Calculated properties

crystal  space group  case  method  remark  result
RbCdSbCl6  P312, No. 149  (0001) plane strained biaxially by +1.2%  ωB97X  -  computed band gap 8.70 eV
Sr2Au3Ag4  Fmmm, No. 69  -  SCAN+rVV10  -  density of states N(E) averaged over approximately EF ± 0.2 eV 0.327 states/eV per atom
Mo2S2SeTe  -  isolated sheet  DFT-PBEsol  doubtful  hole eff. mass (directional harmonic avg.) 0.712 mₑ
Y2Ga4AlBN8  Amm2, No. 38  -  DFT-HSE06  -  computed direct gap Eg,dir 2.890 eV; 50th-percentile optical transition energy 7.718 eV